diamond (Fd-3m structure) in which thallium substitutes for 1.56% of the carbon atoms (2.8×10²¹ impurities per cubic centimeter), periodic charge-neutral doping, pristine r2SCAN lattice constants, SOC not included
functional: r²SCAN
remark: not checked against measurements; the valence band edge is ill-defined
computed mean energy of the majority-spin Tl p level in the gap (above the valence band edge): 0.55 eV
computed bottom of the majority-spin Tl p level in the gap (above the valence band edge): 0.22 eV
computed top of the majority-spin Tl p level in the gap (above the valence band edge): 0.91 eV
filling of the majority-spin Tl p level in the gap: 100 %
share on Tl of the majority-spin Tl p level in the gap: 27 %